Calculated properties

MACE-MPA-0 (machine-learned potential) predicts that Pb6SnS7 (space group No. 148) has a bulk modulus of 50 GPa.

SG4 gives LaPtNi2Pd2 (space group No. 65) a bulk modulus of 162 GPa.

SevenNet-0 (machine-learned potential) predicts that Sc4Co3RuC8 (space group No. 121) has a bulk modulus of 185 GPa.

EAM (force field) gives FeAg4Pd2Cu2 (space group Cm) a bulk modulus of 126 GPa.